formula	space group	system	functional	DOS within ~0.2 eV of E_F [states/eV per atom]
CuO	P42/mmc	(101) surface plane, 7.7 Å film	PBE+D3(BJ)	0.695
Cu3Sb	-	(100) film, about 9 Å thick	DFT-LDA	0.264
TaW2MoN4	P3m1	(11-20) surface, 5.7 Å film	DFT (PBE)	0.775
fcc Th	-	(110) surface plane, 5.3 Å film	r²SCAN+SOC	1.871